- rhombohedral BaV₃O₈ (R3̄), Cl replacing O (Cl_O) (3-fold site), on 1 of 24 sublattice sites: PBEsol energy of substitution 1.9 eV
- orthorhombic ordered PbS₀.₂₅Se₀.₅Te₀.₂₅ (Cmmm), P replacing Se (PSe), on 1 of 8 sublattice sites: r2SCAN-L calculated widest band gap in the vicinity of the Fermi level 0.543 eV, calculated energy gap between occupied and unoccupied states 0.000 eV
- rhombohedral La₈As₃PSe₄ (R3̄m), Sr replacing La (SrLa) (next to 2 As, 1 P and 3 Se), on 1 of 16 sublattice sites: r2SCAN+SOC average DOS within approximately ±0.4 eV of the Fermi level 0.388 states/eV per atom
- 3R-LaCuO₂, Ti replacing Cu (TiCu), on 1 of 8 sublattice sites: r2SCAN total spin moment per cell 3 μ_B